Within r²SCAN-D4//rev-vdW-DF2, Mo2Cl10 in the solid state (molecular crystal, space group Pnma, Z = 4) (remark: the same calculation in rev-vdW-DF2 missed its lab check on differences between like compounds; melting and decomposition are ignored; the crystal's vibrations may need more k-points; the crystal's electronic state is unsure) is found to have a log10 vapour pressure (Pa) at 25 °C of 1.4, a log10 vapour pressure (Pa) at 50 °C of 2.4, a log10 vapour pressure (Pa) at 100 °C of 4.1, a log10 vapour pressure (Pa) at 150 °C of 5.4 and an equilibrium sublimation temperature at p = 1 Torr of 315 K. Within LC-ωPBE-D3(BJ)/SMD//B3LYP-D4, the aqueous cleavage of the Si-H bond of Si-H at a corner of a ten-atom cage cut from silicon and capped with H, as on a (111) face (a cluster model of silicon) by water (neat H₂O, associative path, 3 added explicit H₂O) (remark: this method missed its lab check) is found to have a largest free energy barrier at 25 °C measured from the reactants or any preceding minimum of 152.5 kJ/mol and a base-10 logarithm of the per-bond Eyring rate (s⁻¹) in neat water at 25 °C of -13.9. A free-standing 2.37 nm thick (111) film of Ag [Fm-3m] (10-atomic-layer-thick film) was studied in r2SCAN (remark: this method missed its lab check on elements' work functions), where its WF equals 4.33 eV. The etch step (*O)3Ge(OH) + HCl(g) → (*O)3GeCl + H2O(g) (HCl replacing OH; Ge in place of the reacting Si atom) on α-cristobalite SiO2(101) with 4.9 single silanols per nm² (1.63 nm² cell) was studied in r²SCAN+rVV10, where its final-state length of the newly formed Ge–Cl bond equals 2.10 Å. The initial uptake of tetrakis(dimethylamido)hafnium after the inhibitor acetic acid (100 Pa; a layer with a one-molecule gap in each cell wherever it stays) on clean (110) surface of tungsten in comparison with amorphous Al2O3 bearing 7.2 OH per square nanometer (partial pressure of the precursor: 10 Pa) was studied in transition-state theory on rev-vdW-DF2//r²SCAN+rVV10 (no better than guessing on published processes) (remark: this method missed its lab check on sticking probabilities; first steps on ideal surfaces, not a film's selectivity; one patch of a glass that a learned potential made; the limits are for a further step that takes 1 s or no time; the slab has a lower form; this approach missed its lab check on selectivity; uptake on Al2O3 may be too low; uptake on W(110) is rough), where its lower bound on the uptake rate on W(110) relative to that on Al2O3 at 350 °C, as log10 equals -6.8 and its orders of magnitude by which uptake on W(110) is faster than on Al2O3 at 350 °C, upper limit equals -5.5. Within r²SCAN ΔSCF, an In atom (with a share of the trapped electrons; neighbours O at 2.08, 2.10 and 2.36 Å; nearest metal Zn at 2.93 Å; 3.27 Å from the defect) at an O vacancy holding one H (charge -1; as H on metal; the missing O was bonded to 2 In, 1 Ga and 1 Zn; nearest metals Zn at 1.6 Å, Ga at 2.2 Å, In at 2.4 Å, Ga at 3.1 Å and In at 3.3 Å) in amorphous-phase InGaZnO4 (remark: not checked against measurements; a learned potential made the glass; metals trap two of the electrons, and in HSE06 such forms are almost never as stable as charge +1; without the cell's charged background, about 0.2 eV higher per unit of positive charge) is found to have an In 3d chemical shift in binding energy, referenced to the average of all In sites in the defect-free film of -0.23 eV. An In atom (bonded to 4 O; 3.06 Å from the defect) at interstitial H (charge -1; as a hydroxyl; nearest metals In at 2.6 Å, In at 2.7 Å, In at 3.0 Å, In at 3.0 Å and In at 3.1 Å) in amorphous In-Ga-Zn-O (In:Ga:Zn = 3:1:2) was studied in r2SCAN (remark: not checked against measurements; a learned potential made the glass; the structure isn't a minimum in HSE06; it may ionize in a larger cell; metals trap two of the electrons, and in HSE06 such forms are almost never as stable as charge +1; includes a lasting rearrangement of the glass; without the cell's charged background, about 0.2 eV higher per unit of positive charge; with the core hole its sign may differ), where its initial-state In 1s core-level shift (CLS) from the mean In binding energy in the defect-free film equals 0.41 eV and its initial-state In 1s core-level binding energy shift relative to the same atom in the defect-free structure equals 0.04 eV. aqueous [Ni(CH3O3S)(H2O)5]⁺ (octahedral, triplet, ligand bound by 1 sulfuryl O; ligand, in any protonation state: methanesulfonate) was studied in ωB97M-V/SMD//B3LYP-D4 with 12 explicit outer waters, where its net IAO charge on the outer-sphere waters equals 0.34 e. Zr5InPb3 [P6_3/mcm] (structure optimized with r2SCAN) was studied in r²SCAN+SOC + Boltzmann transport with a constant mean free path (remark: not checked against measurements), where its orbital contribution to the transverse MR ratio (3-axis avg., B·λ = 100 T·nm) equals 3.8 %, its orbital contribution to the transverse MR ratio (3-axis avg., B·λ = 1000 T·nm) equals 66 %, its orbital Δρ/ρ (B ∥ I, three-axis average, Bℓ = 100 T nm) equals 1.5 % and its orbital Δρ/ρ (B ∥ I, three-axis average, Bℓ = 1000 T nm) equals 20 %. Within RPBE//r²SCAN+rVV10, the reaction La(NMe3)* + 3 F* → La vacancy + LaF3(NMe3)(g) at a top La atom (originally bonded to 9 F) on LaF3(0001) (1.33 nm² cell) (remark: not checked against measurements) is found to have a ΔE_des of the etch product of 2.41 eV. A C atom (bonded to H, 2 C and Hf; one of 5 alike) of intact adsorbed HfCp(NMe2)3 on clean Si(100)-p(2×2) with buckled dimers (adsorbed at an areal density of 0.85/nm²) was studied in r²SCAN ΔSCF on r²SCAN+rVV10 geometries (remark: not checked against measurements; partly dissociated, with a bond stretched by over 18%; less sure, as electrons probably drifted into a level that the hole pulls down), where its BE(C 1s) − BE(C 1s of C bonded to H, 2 C and Hf in gaseous HfCp(NMe2)3) equals 0.42 eV and its final-state (screening) part of the C 1s shift (relative to C bonded to H, 2 C and Hf in gaseous HfCp(NMe2)3) equals -1.39 eV. Within HSE06 on r²SCAN geometries, an O atom (neighbours Ga at 1.89 Å (which has 4 O), Zn at 1.91 Å (4 O), In at 2.13 Å (5 O); 2.3 Å from the defect) at an O vacancy (charge +2; the missing O was bonded to 1 In, 1 Ga and 1 Zn; nearest metals In at 2.3 Å, Zn at 2.5 Å, Ga at 2.7 Å, In at 3.4 Å and In at 3.5 Å) in amorphous In-Ga-Zn-O (In:Ga:Zn = 1:1:4) (remark: such values missed their lab check; a learned potential made the glass) is found to have a ¹⁷O QCC (C_Q) of 5.42 MHz and a quadrupole asymmetry parameter η of 0.67. Within r²SCAN+rVV10, Pca2₁ ZrO2 with La on 6.25% and Ta on 6.25% of the cation sites (0 GPa, Zr28La2Ta2O64 quasirandom supercell, single configuration) is found to have a mean La charge state from Bader partitioning, positive for electron loss of 2.15 e, a mean Zr charge state from Bader partitioning, positive for electron loss of 2.69 e, a mean Ta charge state from Bader partitioning, positive for electron loss of 3.03 e and a mean O charge state from Bader partitioning, positive for electron loss of -1.34 e. rutile TiO2 codoped with 1 Al_Ti and 1 F_O per 8 f.u. (epitaxial (001) film at a biaxial strain of -2%, most stable of the arrangements tested, Cm phase) was studied in r²SCAN+rVV10 (remark: not checked against measurements), where its strain-induced energy change ΔE from the zero-stress state equals 28.0 meV per formula unit and its in-plane stress (σxx + σyy)/2 (tensile positive) equals -7.7 GPa. N on C's site next to interstitial O in 4H-SiC [P63mc] (4H polytype, charge -1, on the C site with 4 Si at 1.89 Å, atom: N with 4 Si at 1.76 to 2.07 Å and 1 O at 2.23 Å, part of the defect) was studied in PBEsol ΔSCF on r²SCAN geometries (remark: such values missed their lab check), where its N 1s core-level binding energy shift relative to substitutional N on the C site in charge state +1 equals -1.91 eV. Within ωB97X-D3(BJ), gaseous TiCl3(OSiH3)⁻ (doublet, anion of: trichloro(siloxo)titanium) is found to have a vibrational zero-point energy of 0.900 eV. An O atom (bonded to 2 Ga and 2 Zn; 3.86 Å from the defect) at interstitial H (charge -1; as H on metal; nearest metals In at 1.9 Å, In at 2.0 Å, Zn at 2.8 Å, In at 2.9 Å and Ga at 3.2 Å) in amorphous In-Ga-Zn-O (In:Ga:Zn = 1:4:1) was studied in LAK on r²SCAN geometries (remark: such values missed their lab check; a learned potential made the glass; usually not the lowest form at this charge), where its ¹⁷O QCC (C_Q) equals 2.55 MHz. the RP-type layered perovskite Sr2TiO4 ((001) film, +2% epitaxial strain, I4/mmm phase, ideal RP cell axes, a ≤ b) was studied in PBEsol on r²SCAN+rVV10 geometries (remark: not checked against measurements), where its average strontium Born charge along a equals 2.36 e, its average Born effective charge of Sr along the b axis equals 2.36 e, its avg. Sr Born effective charge (BEC, cc component) equals 2.74 e, its average titanium Born charge along a equals 6.80 e, its average Born effective charge of Ti along the b axis equals 6.80 e and its avg. Ti Born effective charge (BEC, cc component) equals 5.34 e. the gas-phase reaction AlMeCl2(NMe3) → AlMeCl2 + NMe3 was studied in CCSD(T)//PBE0-D3(BJ), where its bond dissociation enthalpy (BDE) at 298 K equals 159.6 kJ/mol. the gas-phase reaction [ZnH(OiPr)]2 → 2 ZnH(OiPr) was studied in ωB97M-V//PBE0-D3(BJ) (remark: not checked against measurements), where its Δ_dissH(298 K) equals 166.8 kJ/mol, its reaction Gibbs energy, ΔrG, at T = 298 K and p = 1 bar equals 115 kJ/mol, its reaction Gibbs energy, ΔrG, at T = 500 K and p = 1 bar equals 78 kJ/mol and its reaction Gibbs energy, ΔrG, at T = 700 K and p = 1 bar equals 42 kJ/mol. An F atom (bonded to Si of the surface) of reacted CF2 (split into CF (on Co and Si) and F (on Si)) on clean Si-Co-Si trilayer-terminated CoSi2(111) (adsorbed at an areal density of 0.91/nm²) was studied in r²SCAN ΔSCF on r²SCAN+rVV10 geometries (remark: not checked against measurements; other products may be lower), where its F 1s BE shift (after adding the work function of the surface without adsorbates, reference: F attached to C in CF2 vapor) equals -5.08 eV, its initial-state F 1s chemical shift referenced to C-bonded F in the free CF2 molecule, after adding the surface's pre-adsorption work function equals -2.00 eV and its final-state relaxation contribution to the F 1s chemical shift from fluorine bonded to carbon in the free CF2 molecule, vacuum-referenced by adding the adsorbate-free surface's work function equals -3.08 eV. Within HISS, regular Ga–O bond near the interface between amorphous InGaZnO4 and amorphous HfO2 on top of it (1.4 Å into the amorphous InGaZnO4 from interface 1, total charge 0, reaction: among the atoms of Ga-O + HF, a step that breaks Ga-O, In-O, In-O, In-O, In-F, In-O, In-O, Zn-O, Zn-O, O-Hf, O-Hf and Hf-O and forms Ga-F, Ga-O, Ga-O, Ga-O, In-O, In-O, In-O, In-O, Zn-O, O-Hf, Hf-O, Hf-O and Hf-H) (remark: one path at one site in one model; may include a change elsewhere in the stack; not checked against measurements) is found to have an energy of reaction (final minus initial state) of 1.24 eV. Within r²SCAN+rVV10, Y-doped tetragonal (P42/nmc) ZrO2 with Y on 6.25% of cation sites and compensating vacancies on 1.56% of O sites (+3% biaxial strain relative to the polar phase's (111) plane, lowest-energy orientation for this phase, one Zr30Y2O63 SQS cell) (remark: the tetragonal cell is distorted, and is tetragonal only on average) is found to have a mean BEC of Y of 4.00 e, a mean BEC of Zr of 5.32 e and a mean BEC of O of -2.66 e. the gas-phase dissociation InBr3(PMe3)⁻ → InBr3⁻ + PMe3 was studied in ωB97M-V//ωB97X-D3(BJ) (remark: not checked against measurements), where its reaction energy for dissociation at 0 K equals 0.48 eV.